Simulation summary

## N dangling bond (backed by two Si) with O in place of the N near the interface of Si₃N₄ on Si(001), 0.4 Å into the amorphous Si3N4 from interface 1
HSE06 results
remark: one site in one model; the defect moves or rebonds away from this site; not checked against measurements
passivation reaction energy (negative if exothermic) exchanging atoms with O2 molecules and N2 molecules (Fermi level at mid-gap of Si): -3.65 eV